Calculated properties

| Formula | System | Theory | Remark | Result |
|---|---|---|---|---|
| CH2N(CH2)CH2 adsorbed on the Al/Cu-terminated (001) surface of η2-CuAl, indexed with b < c < a | - | rev-vdW-DF2 | - | d_min(C–Al), adsorbate C to surface Al 2.08 Å; maximum C–N bond distance in the adsorbate 1.43 Å |
| tetragonal (P42/nmc) Hf0.5Zr0.5O2 co-doped with 6.25 at.% Al and 3.12 at.% W (cation basis) | relaxed lattice parameters and positions (zero stress), one Zr15Hf14Al2WO64 SQS, no configurational averaging | HSE06 on r²SCAN+rVV10 geometries | not checked against measurements; the tetragonal cell is distorted, and is tetragonal only on average | offset of the highest occupied level from that of the polar Pca2_1 phase, aligned at the anions -0.13 eV; lowest unoccupied level relative to that of the polar Pca21 phase, aligned at the anions 0.30 eV |
| hydrogen-covered AlN(0001) | neutral Sb atom on N's site, 0.75 ML H (per top-layer atom), cell area 1.00 nm² | HSE06-D3(BJ)//r²SCAN+rVV10 | includes a rearrangement of the surface; its k-points omit Γ, so the gap may be too wide | calculated gap of the thin slab with its surface states, with Sb in the sixth atomic layer 4.12 eV; highest occupied level of the slab (with Sb in the sixth atomic layer, relative to vacuum) -8.12 eV; lowest unoccupied level of the slab (with Sb in the sixth atomic layer, relative to vacuum) -4.00 eV |
| Si-C bond cleavage of the Si(OH)3-CH2F cluster by molecular HF in aqueous solution (pristine or plasma-exposed low-k film model) | associative attack at 1 molar etchant, with 3 more water molecules included explicitly | ωB97M-V/SMD//B3LYP-D4 | this method missed its lab check | Gibbs free energy of association of the separated reactants into the reactant complex at 25 °C 17.2 kJ/mol; Gibbs energy of activation for TS1 measured from the separated reactants (Si-F formation and H transfer, 25 °C) 54.3 kJ/mol; ΔG(INT) vs. separated reactants (adduct, 25 °C) 30.0 kJ/mol; ΔG_TS2 relative to the free reactants (Si-C breaking with H transfer, T = 25 °C) 147.7 kJ/mol; G(product complex) − G(separated reactants) at 25 °C -111.8 kJ/mol |